At the DFT-PBEsol level, monoclinic BaPd2S4 in No. 11 (carriers: electrons, per-atom: 0.1) shows a superconducting transition temperature at a doping of 0.1 electrons per atom of 24.8 K, a superconducting critical temperature T_c at an electron doping of 0.1 per atom (anisotropic theory) of 24.5 K, a λ at an electron doping of 0.1 e/atom of 2.38 and an Allen-Dynes logarithmic average frequency ω_ln for n-type doping of 0.1 carriers per atom of 10.4 meV.